First-principles data

compound & case & theory & remark & result \\
\hline
amorphous InGaZnO$_{4}$ (a-InGaZnO$_{4}$) & O atom (bonded to 2 In, 1 Ga and 1 Zn; 3.67 Å from the defect) at interstitial H (charge +1; as a hydroxyl; nearest metals Zn at 2.3 Å, In at 2.5 Å, Zn at 2.6 Å, Ga at 2.6 Å and Zn at 2.8 Å) & r2SCAN meta-GGA & such values missed their lab check; a learned potential made the glass & ¹⁷O quadrupolar coupling constant C_Q 3.33 MHz; electric field gradient asymmetry parameter 0.49 \\
amorphous InZnO_x (In/Zn = 1/3) & O atom (bonded to 2 In and 2 Zn; 2.87 Å from the defect) at an O vacancy (charge 0; the missing O was bonded to 2 In and 1 Zn; nearest metals Zn at 1.6 Å, In at 1.9 Å, In at 2.3 Å, Zn at 2.7 Å and Zn at 3.1 Å) & LAK on r2SCAN geometries & such values missed their lab check; a learned potential made the glass; it may ionize in a larger cell & ¹⁷O quadrupolar coupling constant C_Q -2.15 MHz \\
non-crystalline In–Ga–Zn oxide with [In]:[Ga]:[Zn] = 3:1:1 & O atom (bonded to 1 In, 1 Ga and 1 Zn; 3.30 Å from the defect) at an O vacancy holding one H (charge -1; as H on metal; the missing O was bonded to 2 In and 2 Zn; nearest metals Zn at 2.0 Å, In at 2.3 Å, In at 2.4 Å, Ga at 2.5 Å and Zn at 2.6 Å) & r2SCAN meta-GGA & such values missed their lab check; a learned potential made the glass; it may ionize in a larger cell; metals trap two of the electrons, and in HSE06 such forms are almost never as stable as charge +1 & ¹⁷O quadrupolar coupling constant C_Q 4.21 MHz; electric field gradient asymmetry parameter 0.12 \\
non-crystalline In–Ga–Zn oxide with [In]:[Ga]:[Zn] = 1:1:2 & O atom (bonded to 1 In, 1 Ga and 1 Zn; 3.56 Å from the defect) at an O vacancy holding one H (charge -1; as H on metal; the missing O was bonded to 2 Ga and 1 Zn; nearest metals In at 1.8 Å, Zn at 2.1 Å, Ga at 2.7 Å, In at 3.0 Å and Ga at 3.1 Å) & HSE06 on r2SCAN geometries & such values missed their lab check; a learned potential made the glass; it may ionize in a larger cell; metals trap two of the electrons, and in HSE06 such forms are almost never as stable as charge +1 & ¹⁷O quadrupolar coupling constant C_Q 4.93 MHz \\
non-crystalline In–Ga–Zn oxide with [In]:[Ga]:[Zn] = 2:2:1 & O atom (bonded to 2 In and 1 Ga; 2.90 Å from the defect) at interstitial H (charge -1; as H on metal; nearest metals In at 1.7 Å, Ga at 2.5 Å, Ga at 2.6 Å, Ga at 3.3 Å and Ga at 3.3 Å) & HSE06 on r2SCAN geometries & such values missed their lab check; a learned potential made the glass; the structure isn't a minimum in HSE06; usually not the lowest form at this charge & ¹⁷O quadrupolar coupling constant C_Q 5.51 MHz \\
non-crystalline In–Ga–Zn oxide with [In]:[Ga]:[Zn] = 5:1:3 & O atom (bonded to 1 In and 3 Zn; 3.77 Å from the defect) at an O vacancy holding one H (charge +1; as H on metal; the missing O was bonded to 2 In, 1 Ga and 1 Zn; nearest metals Ga at 2.0 Å, In at 2.3 Å, In at 2.5 Å, Zn at 2.5 Å and In at 3.4 Å) & r2SCAN meta-GGA & such values missed their lab check; a learned potential made the glass & ¹⁷O quadrupolar coupling constant C_Q 3.42 MHz; electric field gradient asymmetry parameter 0.42 \\
amorphous In-Ga-Zn oxide (In:Ga:Zn = 4:2:3) & O atom (bonded to 2 In and 2 Zn at 1.94 to 2.22 Å), defect-free, quenched sample 3 & r2SCAN meta-GGA & such values missed their lab check; a learned potential made the glass & ¹⁷O quadrupolar coupling constant C_Q -1.60 MHz; electric field gradient asymmetry parameter 0.65 \\
amorphous InGaO_x (In/Ga = 1/1) & O atom (bonded to 2 In and 1 Ga; 2.88 Å from the defect) at interstitial H (charge -1; as H on metal; nearest metals In at 1.8 Å, Ga at 2.7 Å, In at 2.8 Å, Ga at 2.9 Å and Ga at 3.1 Å) & LAK on r2SCAN geometries & such values missed their lab check; a learned potential made the glass; usually not the lowest form at this charge & ¹⁷O quadrupolar coupling constant C_Q 5.30 MHz \\
amorphous InGaO_x (In/Ga = 3/1) & O atom (bonded to 3 In at 2.08 to 2.10 Å), no defects, quench #4 & r2SCAN meta-GGA & such values missed their lab check; a learned potential made the glass & ¹⁷O quadrupolar coupling constant C_Q 6.16 MHz; electric field gradient asymmetry parameter 0.23 \\